crystal; symmetry; theory; result
Pd3Se4; Fd-3m; r2SCAN; "intraband plasma frequency Ω_p 2.8 eV; root-mean-square Fermi velocity 0.37 ×10⁶ m/s; D(E_F) including both spins 0.46 per eV per atom; electron-phonon coupling strength 0.40; transport electron-phonon coupling constant 0.39; phonon energy at 50% of the integrated transport EPC strength λ_tr 13 meV"
NbS; P-6m2; r2SCAN; "ħω_p,a 5.5 eV; Drude plasma energy ħω_p in the c direction 7.1 eV"